Calculated properties

r2SCAN, for the best-conducting or the mean polarisation predicts that Fe2Ni3 (C2/m) (remark: above a zero of ε1 at 6.76 eV that is too damped to count) has an energy of the lowest plasmon for the best-conducting or the mean polarisation of 11.79 eV.